crystal, symmetry, case, method, result
3R-calcium disilicide, -, "Ni incorporated on the Si sublattice (Ni(Si)), doped at 1 in 32, biaxially strained by -1.2% in the (0001) plane", PBEsol, DOS near EF (about ±0.4 eV) 0.285 states/eV per atom
Ta2NbSb, "Ama2, no. 40", -, PBE, DOS near EF (about ±0.4 eV) 0.512 states/eV per atom; enthalpy of mixing ΔH_mix from the Pm-3n end members Nb3Sb and Ta3Sb -0.062 meV/atom
TaNbS4, "P63/mmc, no. 194", "As incorporated on the S sublattice (As(S)) (next to 3 Ta), 12.5% As substitution", optB88-vdW, DOS near EF (about ±0.4 eV) 0.566 states/eV per atom
MoIr, P-6m2, -, PBEsol, DOS near EF (about ±0.4 eV) 0.747 states/eV per atom
RuNi, "R-3m, no. 166", "neutral missing Ni atom (v(Ni)), supercell of 32 atoms", r²SCAN, DOS near EF (about ±0.4 eV) 1.299 states/eV per atom
Ga3N2P, "P63mc, no. 186", "C incorporated on the N sublattice (C(N)) (site 1 of 2), 25% C substitution", PBE, DOS near EF (about ±0.4 eV) 0.133 states/eV per atom
Th2SiGe, "Pmc21, no. 26", "neutral missing Th atom (v(Th)) (next to 4 Ge and 3 Si), supercell of 32 atoms", r²SCAN+rVV10, DOS near EF (about ±0.4 eV) 0.627 states/eV per atom
InAl3C3, "P-6m2, no. 187", "N incorporated on the C sublattice (N(C)) (5-fold site), 8.33% N substitution", optB88-vdW, DOS near EF (about ±0.4 eV) 0.208 states/eV per atom
CuAlTe2, R-3m, -, PBEsol, DOS near EF (about ±0.4 eV) 0.396 states/eV per atom
MoSi4C5, P3m1, -, rVV10, DOS near EF (about ±0.4 eV) 0.232 states/eV per atom
Si2CGe, R3m, "neutral C-on-Si antisite (next to 1 C), 28-atom cell", GFN1-xTB (tight binding), DOS near EF (about ±0.4 eV) 0.127 states/eV per atom
Nb4AsP3, "C2, no. 5", -, PBEsol, DOS near EF (about ±0.4 eV) 0.256 states/eV per atom
Al3GaAs2N2, "Fmm2, no. 42", -, PBE, DOS near EF (about ±0.4 eV) 0.143 states/eV per atom; enthalpy of mixing ΔH_mix from the P-4m2 end members Ga2AsN and Al2AsN -6.911 meV/atom
SrCuP, "P63/mmc, no. 194", "Ni incorporated on the Cu sublattice (Ni(Cu)), 25% Ni substitution", LAK, DOS near EF (about ±0.4 eV) 0.211 states/eV per atom
D024 HfPd3, -, -, r²SCAN, DOS near EF (about ±0.4 eV) 0.149 states/eV per atom
Ni6In2BiSb, P2, "neutral Ni vacancy (next to 2 Bi, 3 In, 5 Ni and 1 Sb), 30-atom cell", r²SCAN, DOS near EF (about ±0.4 eV) 0.572 states/eV per atom